Relaxed structures from a DFT study of an O vacancy near the interface of orthorhombic HfO2(100) on amorphous SiO2

They can include metastable forms and reference structures, such as a clean host or a free molecule. Learned potentials proposed many of the starting structures, and made any amorphous part.

A periodic cell (Hf50O173Si37, charge -2), relaxed in r2SCAN:
260
Lattice="11.2608 0 0 0.0512 11.2991 0 0 0 25.829" pbc="T T T"
O 11.178 10.275 0.024
O 6.697 0.924 0.131
O 3.039 5.825 0.185
O 7.305 8.865 0.196
O 9.231 1.921 0.284
O 0.332 6.774 0.336
O 2.456 10.999 0.347
Hf 2.477 1.947 0.943
Hf 8.893 4.155 0.928
Hf 0.994 4.934 0.937
Hf 11.21 8.616 1.178
Hf 3.493 9.443 1.212
Hf 4.819 5.677 1.299
Hf 6.839 10.595 1.33
Hf 10.434 0.694 1.437
Hf 5.897 2.871 1.381
Hf 8.139 7.393 1.408
O 8.823 10.773 1.736
O 4.231 1.567 1.788
O 10.776 3.708 1.836
O 1.783 8.447 1.893
O 0.984 1.148 2.447
O 1.962 3.487 2.42
O 6.371 6.765 2.365
O 5.26 10.079 2.409
O 7.769 3.198 2.502
O 8.812 5.615 2.52
O 9.841 7.923 2.539
O 4.067 7.988 2.615
O 3.384 5.617 2.741
O 11.031 10.223 2.66
O 6.489 0.966 2.765
O 0.719 6.093 2.942
O 7.496 8.936 2.897
O 2.986 10.692 3.008
O 5.292 3.871 3.149
O 9.807 1.591 3.171
Hf 6.983 5.036 3.53
Hf 4.629 0.502 3.602
Hf 0.239 2.87 3.59
Hf 2.408 7.288 3.568
Hf 9.272 9.73 3.679
Hf 5.688 8.331 3.831
Hf 7.917 1.816 4.043
Hf 3.409 4.066 4.017
Hf 10.235 6.29 3.994
Hf 1.258 10.875 3.975
O 3.434 1.935 4.45
O 10.27 4.239 4.513
O 1.255 8.755 4.506
O 5.753 6.37 4.627
O 8.122 11.079 4.587
O 0.503 1.307 5.028
O 9.528 8.108 5.018
O 5.043 10.301 5.014
O 7.251 3.573 5.106
O 2.692 5.821 5.148
O 1.643 3.547 5.213
O 8.441 5.832 5.188
O 3.945 8.028 5.217
O 6.135 1.289 5.319
O 10.692 10.358 5.251
O 6.916 8.747 5.629
O 0.128 6.504 5.725
O 2.438 11.034 5.735
O 9.133 2.05 5.791
O 4.566 4.203 5.792
Hf 2.291 1.8 6.242
Hf 0.077 8.598 6.224
Hf 6.801 10.81 6.216
Hf 9.044 4.1 6.263
Hf 4.533 6.309 6.277
Hf 3.657 9.619 6.54
Hf 10.31 0.635 6.583
Hf 5.829 2.87 6.649
Hf 1.34 5.115 6.638
Hf 8.078 7.391 6.554
O 1.91 8.488 7.115
O 4.098 1.714 7.187
O 10.877 3.953 7.17
O 6.389 6.21 7.154
O 8.619 10.783 7.169
O 0.816 1.13 7.584
O 9.848 7.934 7.62
O 5.391 10.186 7.638
O 7.607 3.427 7.736
O 3.119 5.62 7.724
O 8.744 5.662 7.82
O 4.257 7.935 7.842
O 10.996 10.163 7.793
O 1.972 3.366 7.915
O 6.486 1.152 7.961
O 0.746 6.241 8.349
O 7.487 8.53 8.333
O 9.729 1.717 8.449
O 5.233 3.934 8.445
O 3.063 10.751 8.367
Hf 2.486 7.403 8.844
Hf 9.183 9.706 8.833
Hf 4.702 0.628 8.913
Hf 0.165 2.871 8.912
Hf 6.912 5.201 8.887
Hf 1.213 10.793 9.104
Hf 10.154 6.41 9.15
Hf 7.879 1.92 9.318
Hf 3.397 4.036 9.313
Hf 5.67 8.67 9.261
O 1.202 8.732 9.642
O 5.657 6.573 9.694
O 10.264 4.331 9.82
O 3.504 1.945 9.966
O 8.221 11.207 9.956
O 0.623 1.219 10.092
O 9.549 8.144 10.217
O 5.125 10.426 10.239
O 2.702 5.822 10.255
O 10.658 10.345 10.323
O 7.255 3.703 10.413
O 8.364 5.958 10.376
O 3.854 8.17 10.525
O 6.144 1.451 10.606
O 1.578 3.534 10.604
O 11.246 6.548 11.008
O 6.95 8.908 10.965
O 4.608 4.284 11.053
O 2.249 10.815 11.098
O 9.095 2.201 11.152
Hf 4.439 6.379 11.42
Hf 0.123 8.644 11.4
Hf 2.161 1.558 11.471
Hf 9.003 4.261 11.463
Hf 9.937 0.412 11.637
Hf 6.711 10.926 11.628
Hf 1.22 5.259 11.818
Hf 8.202 7.537 11.813
Hf 5.889 3.041 12.069
O 6.361 6.317 12.151
Hf 3.344 9.478 12.241
O 1.808 8.223 12.29
O 10.801 3.982 12.506
O 0.272 1.475 12.6
O 8.441 11.027 12.571
O 2.996 5.788 12.812
O 3.467 1.016 12.924
O 9.868 8.162 12.864
O 10.974 10.297 12.9
O 8.763 5.786 12.961
O 5.164 10.349 13.045
O 6.088 1.261 13.106
O 1.893 3.276 13.227
O 7.454 3.775 13.213
O 4.606 7.706 13.155
Si 0.281 2.867 13.39
O 7.28 8.228 13.545
O 4.543 3.417 13.58
Si 6.087 7.189 13.557
Si 4.781 0.509 13.734
O 0.783 5.843 13.758
Si 10.322 9.267 13.979
Si 7.805 5.126 14.113
O 2.735 9.857 14.14
Si 3.154 3.503 14.347
Si 2.266 6.107 14.291
O 6.475 5.974 14.613
O 0.327 8.719 14.812
O 11.039 2.695 14.872
Si 1.91 8.912 15.129
O 9.201 9.611 15.103
O 2.868 4.87 15.156
O 2.552 7.421 15.163
O 4.749 0.673 15.369
O 2.825 2.337 15.437
O 8.709 4.957 15.445
O 0.407 0.296 15.975
Si 11.051 1.765 16.188
Si 4.077 1.827 16.316
O 9.514 7.341 16.397
O 5.014 3.164 16.483
O 9.491 1.56 16.576
Si 9.218 8.931 16.585
Si 9.405 5.755 16.676
O 1.848 9.504 16.663
O 10.797 5.001 17.038
Si 0.615 10.437 17.124
O 7.462 3.09 17.23
O 0.554 2.613 17.337
O 7.793 9.134 17.387
O 10.461 9.643 17.372
Si 6.006 3.599 17.681
O 3.657 1.401 17.83
Si 8.643 2.174 17.802
Si 11.037 3.802 18.118
O 6.071 5.173 18.09
O 8.611 5.569 18.056
O 0.968 11.227 18.495
O 7.973 0.967 18.629
O 9.666 3.096 18.668
Si 7.067 8.901 18.848
O 5.543 2.769 18.985
Si 7.319 5.801 18.957
O 5.451 9.048 19.111
Si 4.239 1.866 19.29
O 7.306 7.371 19.263
O 0.626 4.318 19.362
O 1.201 6.901 19.685
Si 8.406 0.099 19.919
O 7.778 9.938 19.867
Si 0.326 10.922 19.947
O 10.04 11.283 19.93
O 4.713 0.556 20.079
O 0.494 9.348 20.157
O 3.28 2.675 20.333
O 3.062 8.714 20.324
O 7.466 5.03 20.359
Si 1.173 5.431 20.369
Si 4.672 8.771 20.538
Si 1.538 8.216 20.58
O 2.694 5.136 20.784
O 0.957 0.479 21.11
O 7.986 0.901 21.227
O 5.102 4.321 21.178
O 5.188 7.422 21.263
Si 3.571 3.928 21.368
O 5.041 9.916 21.626
Si 4.677 0.187 21.662
Si 6.6 4.612 21.661
O 0.29 5.471 21.726
O 1.17 7.892 22.122
O 7.25 3.262 22.241
O 3.247 0.453 22.3
Si 7.241 1.664 22.41
Si 1.679 0.691 22.527
O 5.736 1.079 22.489
O 6.53 5.795 22.758
Si 5.471 7.034 22.829
Si 0.538 6.592 22.889
O 3.31 3.732 22.953
O 1.367 2.173 23.082
O 4.075 6.644 23.524
O 6.147 8.287 23.622
O 10.4 6.774 23.664
O 1.239 10.926 23.651
O 8.074 1.363 23.757
O 1.659 6.196 23.955
Si 2.461 2.906 24.077
Si 2.962 6.839 24.73
O 3.315 1.821 24.888
Si 5.925 8.483 25.215
Si 1.135 11.158 25.24
Si 7.85 1.822 25.276
Si 10.109 6.462 25.255
O 2.9 8.341 25.294
O 1.778 3.621 25.398
O 10.524 4.811 25.509
O 7.286 3.32 25.572
O 0.584 1.318 25.748
O 5.119 9.798 25.726
O 8.508 5.967 25.753
O 5.447 7.066 25.783
O 9.648 8.006 25.818

A periodic cell (Hf50O173Si37, charge +1, net moment 1 μB), relaxed in r2SCAN:
260
Lattice="11.2608 0 0 0.0512 11.2991 0 0 0 25.829" pbc="T T T"
O 9.69 7.944 0.017
O 11.157 10.197 0.05
O 3.06 5.861 0.1
O 6.684 1.061 0.175
O 5.011 7.613 0.226
O 7.283 8.862 0.237
O 9.224 1.975 0.313
O 0.419 6.758 0.33
O 2.451 10.9 0.34
Hf 2.375 1.822 0.958
Hf 9.078 4.132 0.96
Hf 1.123 4.948 1.008
Hf 3.554 9.278 1.031
Hf 11.264 8.557 1.217
Hf 6.794 10.655 1.264
Hf 10.396 0.619 1.428
Hf 5.901 2.764 1.41
Hf 4.623 5.954 1.423
Hf 8.208 7.378 1.377
O 8.738 10.734 1.749
O 4.203 1.66 1.799
O 6.596 6.147 1.834
O 10.861 3.715 1.861
O 1.881 8.434 1.893
O 0.911 1.086 2.446
O 7.639 3.32 2.443
O 5.283 10.053 2.397
O 1.991 3.367 2.452
O 3.079 5.564 2.611
O 8.866 5.582 2.572
O 4.18 7.805 2.61
O 9.867 7.91 2.558
O 6.416 1.059 2.724
O 10.976 10.194 2.67
O 5.215 4.122 2.89
O 0.685 6.154 2.962
O 7.454 8.647 2.951
O 2.991 10.705 3.018
O 9.744 1.628 3.11
Hf 4.555 0.516 3.618
Hf 0.229 2.838 3.629
Hf 7.049 5.114 3.649
Hf 2.393 7.319 3.629
Hf 9.226 9.666 3.712
Hf 7.907 1.806 4.038
Hf 3.37 4.071 4.014
Hf 10.248 6.294 4.033
Hf 5.634 8.575 3.969
Hf 1.235 10.847 3.981
O 5.783 6.501 4.438
O 3.479 1.99 4.462
O 10.276 4.225 4.522
O 1.214 8.756 4.489
O 8.026 11.051 4.508
O 0.486 1.29 5.024
O 7.234 3.564 5.035
O 9.502 8.085 5.049
O 5.026 10.326 5.018
O 2.719 5.811 5.097
O 1.646 3.545 5.211
O 8.408 5.813 5.195
O 3.899 8.061 5.21
O 10.647 10.348 5.247
O 6.136 1.298 5.313
O 4.642 4.253 5.68
O 0.151 6.517 5.735
O 6.893 8.785 5.668
O 2.443 11.055 5.709
O 9.101 2.022 5.758
Hf 2.276 1.803 6.28
Hf 9.048 4.078 6.293
Hf 4.535 6.33 6.261
Hf 0.049 8.611 6.269
Hf 6.802 10.863 6.283
Hf 10.304 0.634 6.616
Hf 8.065 7.405 6.596
Hf 3.617 9.647 6.609
Hf 5.808 2.875 6.656
Hf 1.333 5.119 6.662
O 6.378 6.195 7.086
O 1.896 8.516 7.112
O 8.622 10.779 7.148
O 4.091 1.733 7.179
O 10.874 3.953 7.16
O 0.82 1.129 7.589
O 9.85 7.928 7.628
O 5.379 10.199 7.643
O 7.589 3.422 7.694
O 3.132 5.639 7.663
O 8.73 5.664 7.811
O 4.252 7.938 7.818
O 10.98 10.175 7.801
O 6.481 1.151 7.941
O 1.965 3.377 7.91
O 0.751 6.23 8.345
O 7.479 8.52 8.319
O 9.722 1.731 8.416
O 5.215 3.936 8.407
O 3.052 10.768 8.362
Hf 4.711 0.637 8.95
Hf 0.169 2.872 8.942
Hf 6.905 5.194 8.895
Hf 2.489 7.398 8.862
Hf 9.171 9.702 8.867
Hf 1.205 10.786 9.142
Hf 10.153 6.398 9.174
Hf 7.882 1.913 9.335
Hf 3.397 4.017 9.343
Hf 5.661 8.667 9.283
O 1.19 8.725 9.63
O 5.655 6.567 9.661
O 10.255 4.325 9.809
O 8.195 11.203 9.919
O 3.489 1.944 9.964
O 0.598 1.218 10.101
O 2.701 5.81 10.231
O 9.545 8.138 10.211
O 5.103 10.426 10.243
O 10.645 10.34 10.332
O 7.254 3.697 10.38
O 8.36 5.95 10.369
O 3.852 8.159 10.493
O 6.131 1.445 10.591
O 1.576 3.526 10.603
O 6.951 8.909 10.939
O 4.617 4.28 11.034
O 11.241 6.537 11.005
O 9.089 2.189 11.135
O 2.228 10.81 11.096
Hf 4.427 6.376 11.42
Hf 0.122 8.634 11.418
Hf 2.151 1.548 11.503
Hf 8.991 4.256 11.475
Hf 6.7 10.919 11.644
Hf 9.957 0.409 11.664
Hf 1.212 5.253 11.841
Hf 8.2 7.534 11.826
Hf 5.878 3.034 12.096
O 6.347 6.329 12.13
O 1.819 8.199 12.261
Hf 3.341 9.475 12.274
O 10.797 3.972 12.498
O 8.438 11.019 12.547
O 0.276 1.473 12.608
O 3 5.777 12.807
O 3.47 0.984 12.919
O 9.867 8.158 12.861
O 10.98 10.283 12.902
O 8.752 5.785 12.951
O 6.082 1.251 13.101
O 4.594 7.716 13.13
O 5.174 10.337 13.054
O 1.885 3.265 13.24
O 7.452 3.78 13.192
Si 0.269 2.865 13.41
Si 6.074 7.195 13.548
O 7.266 8.237 13.524
O 4.527 3.401 13.564
Si 4.783 0.493 13.755
O 0.793 5.833 13.762
Si 10.329 9.254 13.995
Si 7.8 5.128 14.119
O 2.721 9.846 14.138
Si 2.278 6.098 14.302
Si 3.151 3.485 14.367
O 6.46 5.974 14.591
O 0.338 8.687 14.8
O 10.986 2.674 14.869
Si 1.909 8.899 15.149
O 9.208 9.614 15.101
O 2.88 4.86 15.159
O 2.572 7.416 15.157
O 4.746 0.654 15.38
O 2.835 2.316 15.445
O 8.704 4.958 15.439
O 0.403 0.286 15.966
Si 11.037 1.749 16.197
Si 4.08 1.808 16.343
O 9.507 7.346 16.379
O 5.029 3.135 16.494
O 9.491 1.535 16.624
Si 9.22 8.935 16.59
Si 9.411 5.761 16.67
O 1.847 9.501 16.668
O 10.807 5.012 17.014
Si 0.616 10.441 17.13
O 0.57 2.618 17.305
O 7.473 3.079 17.271
O 7.796 9.15 17.383
O 10.467 9.64 17.376
Si 6.01 3.582 17.701
O 3.654 1.39 17.857
Si 8.665 2.182 17.85
O 8.615 5.57 18.044
Si 11.069 3.815 18.091
O 6.066 5.162 18.087
O 0.975 11.244 18.491
O 8.001 0.998 18.715
O 9.708 3.121 18.676
Si 7.092 8.911 18.85
Si 7.317 5.805 18.934
O 5.531 2.766 19.013
O 5.482 9.089 19.142
O 7.296 7.372 19.243
Si 4.233 1.856 19.319
O 0.709 4.332 19.303
O 1.299 6.913 19.676
O 7.837 9.916 19.875
Si 8.449 0.081 19.961
Si 0.367 10.934 19.954
O 10.084 11.293 19.987
O 4.693 0.545 20.12
O 0.549 9.36 20.161
O 7.469 5.042 20.344
Si 1.2 5.437 20.339
O 3.287 2.662 20.387
O 3.113 8.746 20.39
Si 1.589 8.228 20.582
Si 4.723 8.804 20.566
O 2.675 5.119 20.893
O 1.023 0.492 21.113
O 5.106 4.333 21.216
O 8.017 0.82 21.311
O 5.24 7.441 21.287
Si 3.584 3.911 21.414
Si 6.623 4.608 21.639
O 0.23 5.495 21.643
Si 4.701 0.186 21.701
O 5.114 9.922 21.683
O 1.185 7.886 22.122
O 7.29 3.261 22.208
O 3.283 0.408 22.394
Si 7.254 1.671 22.406
Si 1.71 0.653 22.546
O 5.743 1.114 22.519
O 6.57 5.772 22.773
Si 0.527 6.57 22.821
Si 5.525 7.013 22.821
O 3.371 3.694 23.021
O 1.424 2.114 23.187
O 4.148 6.653 23.573
O 1.218 10.863 23.638
O 10.427 6.74 23.673
O 6.21 8.208 23.704
O 8.063 1.438 23.797
O 1.67 6.117 23.864
Si 2.537 2.857 24.133
Si 2.911 6.854 24.615
O 3.4 1.81 24.999
O 2.72 8.372 25.159
Si 5.905 8.66 25.203
Si 1.118 11.047 25.221
Si 7.845 1.944 25.28
Si 10.199 6.411 25.252
O 1.859 3.55 25.512
O 10.66 4.776 25.539
O 5.209 10.075 25.598
O 0.564 1.216 25.746
O 7.267 3.426 25.67
O 8.617 5.874 25.776

A periodic cell (Hf50O173Si37, charge +1, net moment 1 μB), relaxed in r2SCAN:
260
Lattice="11.2608 0 0 0.0512 11.2991 0 0 0 25.829" pbc="T T T"
O 9.646 7.827 0.018
O 7.585 9.27 0.019
O 6.109 7.353 0.134
O 11.116 10.189 0.05
O 6.627 1.002 0.215
O 2.435 10.828 0.233
O 9.17 1.937 0.344
O 0.439 6.718 0.382
Hf 2.371 1.87 0.967
Hf 8.986 4.105 0.994
Hf 4.648 6.11 1.125
Hf 0.996 4.891 1.187
Hf 7.976 7.296 1.189
Hf 11.176 8.523 1.228
Hf 3.553 9.435 1.248
Hf 6.817 10.633 1.347
Hf 10.382 0.627 1.483
Hf 5.846 2.755 1.489
O 4.15 1.571 1.835
O 6.515 5.776 1.834
O 10.784 3.666 1.939
O 1.825 8.48 1.865
O 8.725 10.804 1.886
O 3.015 5.563 2.258
O 0.916 1.058 2.482
O 1.92 3.345 2.516
O 7.661 3.256 2.508
O 8.802 5.598 2.54
O 4.226 7.803 2.522
O 9.772 7.908 2.548
O 5.238 10.103 2.469
O 10.954 10.171 2.672
O 6.376 1.057 2.781
O 7.336 8.634 2.785
O 0.643 6.13 2.989
O 2.969 10.642 3.014
O 5.23 3.875 3.129
O 9.749 1.59 3.183
Hf 2.38 7.288 3.528
Hf 4.558 0.529 3.69
Hf 0.184 2.8 3.713
Hf 6.991 5.039 3.686
Hf 9.201 9.636 3.695
Hf 3.362 4.043 3.932
Hf 10.153 6.301 4.015
Hf 5.611 8.557 3.985
Hf 1.206 10.81 3.996
Hf 7.888 1.771 4.069
O 5.762 6.485 4.423
O 3.413 1.979 4.476
O 10.232 4.216 4.54
O 1.202 8.699 4.462
O 7.974 11 4.526
O 2.73 5.776 4.941
O 9.454 8.057 5.049
O 0.464 1.249 5.069
O 7.225 3.515 5.103
O 4.998 10.298 5.053
O 1.615 3.528 5.231
O 8.378 5.782 5.202
O 3.863 8.037 5.165
O 10.626 10.307 5.234
O 6.082 1.267 5.331
O 6.88 8.752 5.643
O 4.582 4.228 5.712
O 0.117 6.492 5.716
O 2.432 11.03 5.702
O 9.091 1.987 5.785
Hf 4.511 6.294 6.224
Hf 2.258 1.794 6.297
Hf 9.021 4.051 6.312
Hf 11.294 8.567 6.253
Hf 6.78 10.839 6.301
Hf 10.292 0.596 6.636
Hf 1.29 5.097 6.628
Hf 8.039 7.374 6.602
Hf 3.595 9.614 6.608
Hf 5.774 2.866 6.669
O 6.346 6.16 7.077
O 1.874 8.487 7.095
O 4.068 1.706 7.195
O 10.857 3.93 7.17
O 8.606 10.749 7.151
O 0.809 1.102 7.615
O 3.075 5.641 7.593
O 9.83 7.9 7.621
O 7.566 3.397 7.725
O 5.361 10.166 7.659
O 8.706 5.64 7.814
O 4.235 7.908 7.801
O 10.967 10.143 7.798
O 6.459 1.125 7.946
O 1.945 3.359 7.917
O 0.724 6.207 8.334
O 7.456 8.492 8.31
O 9.708 1.703 8.426
O 5.188 3.924 8.416
O 3.034 10.736 8.36
Hf 2.468 7.366 8.84
Hf 6.887 5.172 8.901
Hf 9.152 9.675 8.866
Hf 4.693 0.606 8.958
Hf 0.153 2.85 8.951
Hf 1.188 10.768 9.144
Hf 10.137 6.375 9.171
Hf 7.863 1.89 9.34
Hf 3.376 3.977 9.348
Hf 5.637 8.644 9.283
O 1.182 8.704 9.619
O 5.639 6.547 9.656
O 10.242 4.305 9.815
O 8.168 11.177 9.905
O 3.465 1.917 9.965
O 0.565 1.196 10.127
O 2.693 5.779 10.208
O 9.536 8.114 10.207
O 10.626 10.317 10.324
O 5.076 10.398 10.261
O 7.236 3.68 10.394
O 8.345 5.931 10.368
O 3.835 8.13 10.48
O 6.114 1.422 10.593
O 1.557 3.501 10.609
O 6.942 8.889 10.929
O 4.601 4.254 11.036
O 11.234 6.518 10.999
O 9.076 2.17 11.137
O 2.218 10.795 11.095
Hf 4.418 6.35 11.41
Hf 0.121 8.614 11.406
Hf 2.134 1.529 11.514
Hf 8.979 4.239 11.478
Hf 6.699 10.898 11.642
Hf 9.969 0.4 11.659
Hf 1.199 5.233 11.842
Hf 8.196 7.522 11.823
Hf 5.875 3.02 12.102
O 6.338 6.313 12.124
O 1.816 8.186 12.255
Hf 3.343 9.456 12.257
O 10.783 3.958 12.515
O 8.445 10.997 12.53
O 0.266 1.465 12.638
O 2.985 5.769 12.795
O 3.473 0.988 12.913
O 8.747 5.779 12.941
O 9.867 8.155 12.858
O 11.005 10.271 12.879
O 6.084 1.237 13.106
O 4.587 7.702 13.117
O 5.168 10.325 13.05
O 1.881 3.267 13.236
O 7.454 3.771 13.202
Si 0.267 2.863 13.433
Si 6.067 7.183 13.539
O 7.258 8.229 13.515
O 4.53 3.408 13.564
Si 4.778 0.479 13.751
O 0.784 5.832 13.759
Si 10.349 9.257 13.978
Si 7.802 5.127 14.117
O 2.725 9.845 14.121
Si 2.27 6.103 14.293
Si 3.15 3.496 14.357
O 6.46 5.968 14.587
O 0.348 8.691 14.798
O 11.025 2.691 14.909
O 2.575 7.419 15.147
Si 1.919 8.906 15.144
O 9.243 9.664 15.079
O 2.878 4.869 15.152
O 4.731 0.642 15.376
O 2.835 2.327 15.433
O 8.728 4.985 15.425
O 0.47 0.336 16.044
Si 4.082 1.816 16.324
Si 11.085 1.792 16.257
O 9.493 7.394 16.372
O 5.062 3.12 16.457
Si 9.248 8.995 16.57
O 9.543 1.564 16.687
Si 9.423 5.805 16.654
O 1.873 9.507 16.663
O 10.825 5.07 17.014
Si 0.661 10.451 17.169
O 7.498 3.095 17.281
O 7.826 9.291 17.327
O 0.603 2.686 17.359
O 10.503 9.661 17.377
Si 6.022 3.593 17.672
O 3.628 1.438 17.838
Si 8.699 2.231 17.892
O 6.058 5.18 18.023
O 8.615 5.591 18.015
Si 11.089 3.895 18.118
O 1.036 11.186 18.565
O 9.73 3.195 18.705
O 8.032 1.065 18.779
Si 7.108 9.013 18.774
Si 7.294 5.865 18.856
O 5.518 2.804 18.992
O 7.249 7.445 19.05
O 5.51 9.281 19.058
Si 4.202 1.919 19.295
O 0.714 4.449 19.326
O 1.267 7.023 19.776
O 7.886 9.938 19.856
O 10.064 0.019 20.009
Si 8.479 0.109 19.997
Si 0.409 10.999 20.041
O 4.609 0.6 20.104
O 7.454 5.148 20.289
O 3.281 2.744 20.368
Si 1.282 5.514 20.365
O 3.191 8.762 20.396
O 0.636 9.47 20.446
Si 4.799 8.945 20.496
Si 1.672 8.288 20.712
O 2.813 5.229 20.778
O 1.015 0.683 21.136
O 5.513 7.62 21.107
O 5.164 4.335 21.268
O 8.024 0.815 21.362
Si 3.619 3.983 21.389
Si 6.682 4.683 21.618
Si 4.665 0.293 21.692
O 5.118 10.039 21.663
O 0.46 5.457 21.767
O 7.393 3.338 22.158
O 1.377 7.864 22.259
O 3.262 0.487 22.434
O 5.711 1.272 22.448
Si 7.256 1.751 22.392
Si 1.689 0.771 22.586
O 6.652 5.897 22.707
Si 5.709 7.218 22.655
Si 0.742 6.533 22.948
O 3.315 3.784 22.982
O 4.207 7.008 23.21
O 1.416 2.204 23.288
O 6.358 8.415 23.56
O 1.153 10.943 23.626
O 10.605 6.666 23.739
O 7.982 1.491 23.821
O 1.887 6.108 24.023
Si 2.558 2.983 24.18
Si 3.362 6.567 24.503
O 3.411 1.907 25.03
Si 6.217 8.738 25.12
O 4.087 5.321 25.239
Si 1.054 11.072 25.218
Si 7.772 1.907 25.331
Si 10.224 6.328 25.286
O 1.899 3.666 25.596
O 10.64 4.713 25.627
O 7.192 3.385 25.746
O 8.59 5.778 25.7
O 3.438 7.67 25.73
O 5.175 9.826 25.741
O 0.561 1.236 25.797
